Calculated properties

[PBEsol on HSE06 geometries] zinc-blende indium(III) phosphide (F-43m, no. 216), point defect O_P, charge 0, spin 1/2, about Td symmetry, nucleus: P with 4 In at 2.56 Å, 10.22 Å from the atom with the most spin, mean of 4 alike (remark: the isotropic part lacks core polarization; in a test radical the isotropic part was over 25% off the all-electron value): isotropic ³¹P hyperfine coupling a = 5.09 MHz, axial ³¹P hyperfine coupling b (A∥ = a + 2b) = 0.07 MHz
[HSE06] zinc-blende GaP (F-43m), vacancy of Ga next to a vacancy of P, charge +2, spin 1, about Cs symmetry, nucleus: P with 4 Ga at 2.36 to 2.37 Å, 3.87 Å from the atom with the most spin (remark: the isotropic part lacks core polarization): isotropic ³¹P hyperfine coupling a = 15.6 MHz, axial ³¹P hyperfine coupling b (A∥ = a + 2b) = 7.57 MHz
[r2SCAN on HSE06 geometries] alpha-quartz silicon dioxide (P3_221, no. 154), C_Si-P_Si associate, charge 0, spin 1/2, about C1 symmetry, nucleus: P with 4 O at 1.45 to 1.58 Å, part of the defect, 4.01 Å from the atom with the most spin (remark: this charge is never the stable one; the isotropic part lacks core polarization): isotropic ³¹P hyperfine coupling a = 1.82 MHz, axial ³¹P hyperfine coupling b (A∥ = a + 2b) = 0.41 MHz